First-principles data

Crystal  Symmetry  Case  Functional  Remark  Result
bare rutile-phase TiO2(110) slab  -  etch step *OH + *OH → *O + H2O(g) (H2O forming from OH and a neighbouring OH; once the site has reacted with 2 HBr), in-plane supercell area: 1.15 nm2  r2SCAN+rVV10  not checked against measurements; a better way to the gas may need less; sensitive to the slab's thickness; the initial surface may have a lower form  max_(i<j) (Ej − Ei) along the reaction path, including desorption 2.30 eV
Al  Fm-3m  interstitial F at the intrinsic stacking fault on (111)  PBEsol on rescaled r2SCAN geometries (VASP)  not checked against measurements  segregation energy at the lowest-energy site in the fault (negative = bound) -0.013 eV
amorphous indium gallium zinc oxide with an atomic ratio of In:Ga:Zn = 1:3:2  -  Ga atom (neighbours O at 1.83, 1.84, 1.85 and 1.87 Å; nearest metal Ga at 3.04 Å; 4.5 Å from the defect) at an O vacancy (charge +1; the missing O was bonded to 2 In and 1 Ga; nearest metals In at 1.6 Å, In at 2.3 Å, Ga at 2.8 Å, Zn at 3.3 Å and Ga at 3.4 Å)  LAK on r2SCAN geometries  a learned potential made the glass; this form is never the stable one in HSE06  integrated s spin density within the atom's PAW sphere 0.003 electrons; atomic p spin population (PAW sphere) 0.003 electrons; d spin density integrated over the atom's PAW sphere 0.001 electrons
c-indium oxide  -  Mn_In, substitutional on Wyckoff letter d (multiplicity 24), surrounded by 6 oxygen atoms averaging 2.19 Å away  r2SCAN with HSE06 band edges  a lower state may be missing; less sure for a partly filled d or f shell; the host's gap may be too narrow; this method missed its lab check  charge-state transition level (+/0) referenced to the VBM 2.15 eV; charge-state transition level (+/0) under the CBM 0.46 eV
the aqueous cleavage of the In-O bond of In(OH)2(H2O)-OZn(OH)(H2O)2 (a cluster model of an oxide of In, Ga, Zn or Sn, such as IGZO or ITO) by HF with H3O⁺  -  3 further explicit waters, etchant at 1 mol/L, its parts already together, a path on which the metal first binds the new group  ωB97M-V/SMD//B3LYP-D4  this method missed its lab check; includes the metal's uptake of water; the metal may hold too few waters; forms with a further bridge, which can be much lower, were left out  electronic energy of the reactant complex relative to the isolated reactants -184.2 kJ/mol; electronic energy of TS1 (In–F bond formation) relative to the isolated reactants -155.4 kJ/mol; electronic energy of INT1 (scissile bond intact, new group other than water bound to the metal) relative to the isolated reactants -196.0 kJ/mol; ΔE(TS2, 2 H transfers) relative to separated reactants -140.8 kJ/mol; ΔE_elec (separated reactants → Int2, bond intact, new metal-bound group other than H2O) -158.1 kJ/mol; TS3 electronic energy (In-O bond breaks, vs. free reactants) -156.3 kJ/mol
a 2-atom W cluster on Si(100)-(2×1), with one H on each dimer atom  -  lowest form found, including any reaction with the surface  HSE06+D3(BJ)//r2SCAN+rVV10  the same calculation in r2SCAN+rVV10 missed its lab check; an atom lies within the surface; includes the cost of raising sunken adatoms to the surface; it reacts with the surface, and a lower structure may well be missing  cluster binding energy per atom vs. separated adatoms on the surface (positive = bound) 1.23 eV
CH2C(CH)CCH adsorbed on Ru/Si-terminated CsCl-type RuSi(110)  -  -  rev-vdW-DF2  this method missed its lab check  formation energy with CH4(g) and H2(g) as reference states 6.41 eV
tBuCOOH adsorbed on amorphous SiO2 with 4.1 OH per nm²  -  coverage 0.69 per nm², intact  ωB97M-V//r2SCAN+rVV10  the same calculation in r2SCAN+rVV10 missed its lab check; one small patch, and a learned potential made the glass; the surface is metastable, as it has a lower form  E_slab+ads − E_slab − E_ads,free -1.30 eV